Formula	Symmetry	Method	Remark	Result	experiment
alpha-Si3N4	P31c	SCAN	doubtful: it includes the strain energy of another functional's geometry	E_f -1.34 eV per atom	formation enthalpy = -828.9 kJ/mol (α)
Mg5STe3Se	Cm	r2SCAN	-	harmonic mean of the directional hole effective masses 0.623 m_e; formation energy referenced to the Imm2 phases of Mg5SSe4 and Mg5STe4 7.057 meV atom⁻¹	-